Calculated properties

formula  symmetry  system  theory  remark  result
SnTi2O5  Pmmn  -  r2SCAN meta-GGA  or more  maximum directional electron effective mass 50 m₀
RhNiSc2  Fm-3m  -  GGA-PBE  -  cell volume per atom 16 Å3/atom
Th2Se  P63/mmc  -  GGA-PBE  -  magnetic moment 0.0 μ_B/atom
HfPbTl2Se4  C2/c  -  r2SCAN+rVV10, averaged at 300 K  -  average hole effective mass 0.32 m₀
In2BaBr4  Pmmn  -  r2SCAN+rVV10  -  electron effective mass for density of states calculations 0.73 m₀; lightest principal electron mass 0.33 m₀; maximum directional electron effective mass 2.68 m₀; energy of the next band above the CBM at the same k-point, relative to the CBM 0.29 eV; density of states effective mass of holes mdh 0.39 m₀; hole effective mass in the lightest direction 0.15 m₀
tetragonal thallium perrhenate  -  -  G0W0 with spin-orbit coupling  -  calculated energy gap 5.0 eV
Tm3ScTe6  C2/m  -  r2SCAN meta-GGA  without LO-TO splitting  highest optical phonon frequency at Γ 210 cm-1
Li4CN2F2  C2/m  -  HSE06 hybrid DFT  -  calculated smallest direct band-gap energy Eg,dir 5.76 eV; D_calc 1.87 g/cm^3; energy relative to competing phases 35 meV atom⁻¹
tungsten oxytribromide (WOBr3)  P42/mnm  -  HSE06 hybrid DFT  -  calculated energy gap 1.1 eV
ammonium bromide phase III  -  -  HSE06 hybrid DFT  -  calculated energy gap 5.6 eV
PdBi2  P-3m1  -  r2SCAN+rVV10  -  E_f -0.1 eV atom⁻¹
SiBPF10  Cm  element: P  BSE on r2SCAN  -  Bethe-Salpeter exciton binding energy Eb of the first P 1s absorption peak 7.0 eV; P K-edge linear dichroism 1.925 Mb
Sn3NBr3  P-6  -  r2SCAN+rVV10  -  E_f -0.4 eV atom⁻¹
NiLiSb  R-3m  -  GGA-PBEsol  -  magnetic moment 0.0 μ_B/atom
Ta3InSe6  P-62m  -  r2SCAN meta-GGA  -  cell volume per atom 26 Å3/atom
AlCaLi  Imma  -  r2SCAN meta-GGA  -  width of the hyperbolic energy window 0.00 eV; chroma C* 9; CIELAB lightness 86; colour coordinate a* -2; colour coordinate b* 9; minimum principal-axis plasma energy ħω_p,min 3.71 eV
Zr5Te4  I4/m  -  r2SCAN+rVV10, for the best-conducting or the mean polarisation  above a zero of ε1 at 1.29 eV that is too damped to count  lowest plasmon energy ħω_p (highest-conductivity or averaged polarization) 18.34 eV
VLi2O3  C2/m  -  r2SCAN+U  -  calculated smallest direct band-gap energy Eg,dir 1.51 eV
magnesium metagermanate (MgGeO3)  R32  -  r2SCAN meta-GGA  -  average electron effective mass 0.34 m₀
CaYRh4  F-43m  -  GGA-PBE  -  cell volume per atom 18 Å3/atom
Sc6OsTe2  P-62m  -  r2SCAN meta-GGA  -  D_calc 5.94 g/cm^3; energy relative to competing phases -12 meV atom⁻¹; crystal binding energy relative to isolated atoms 4.88 eV atom⁻¹; density of states at the Fermi level 0.85 per eV per atom
InPb3  Pm-3m  -  PBEsol with the coupling to phonons  -  γ 10.72 mJ/(mol K²)
Ca3Sn2Ge3  Cmcm  -  r2SCAN+rVV10  -  spin polarization of the current (negative for minority spin) 0.0 %; rms Fermi velocity 6.03 10⁵ m/s; smallest principal plasma frequency 1.44 eV; electron mean free path–resistivity product λρ_0 18.0 10⁻¹⁶ Ω m²; resistivity × electron MFP, best axis 10.8 10⁻¹⁶ Ω m²; resistivity–mean free path product along the least favorable axis 108.7 10⁻¹⁶ Ω m²
dysprosium antimonide (DySb)  Fm-3m  -  r2SCAN+rVV10  -  E_f -1.4 eV atom⁻¹